Simulation summary

PBEsol run on magnesium gallium oxide (Mg3Ga2O6) (R3m, rhombohedral) (remark: doubtful) finished: harmonic mean of the directional hole effective masses = 2.636 mₑ